## β-Si3N4, under uniaxial strain of -0.75% in the [0001] direction
GFN1-xTB (tight binding) results
electron effective mass: 1.23 m_e
experiment: Si3N4 (amorphous): electron mass = 0.5 m_e (film, approximate value)

## ScInO3 in P63/mmc
GGA-PBE results
electron effective mass: 0.29 m_e

## Al1 N2 Sc1 in R-3m, ε_biax = -0.5% in the (10-10) plane
rev-vdW-DF2 results
remark: doubtful
electron effective mass: 0.36 m_e

## Zn3In2Si3N8 in Pm, -0.5% uniaxial strain along [100]
DFT-LDA results
electron effective mass: 0.25 m_e